Compound	Space group	Theory	Formation enthalpy [eV atom⁻¹]
MgGaP₁₂ON₂₁	No. 11	r2SCAN+rVV10	-0.68
Yb₂Al₄₇B₉₈ (ytterbium aluminum boride)	No. 175	r2SCAN	-0.06
MgSi₂O₅	No. 60	PBE0	-2.81
K₂TaNbTe₄ (potassium tantalum niobium telluride)	No. 187	r2SCAN+rVV10	-0.73
Y₂CoOs₃Si₄ (yttrium cobalt osmium silicide)	No. 21	r2SCAN	-0.78
Mo₅TcGe₆Si₆	No. 13	r2SCAN	-0.31
HfTa₂WPbB₄	No. 71	r2SCAN	-0.63
Ge₁₇Se₂	No. 164	r2SCAN+rVV10	-0.03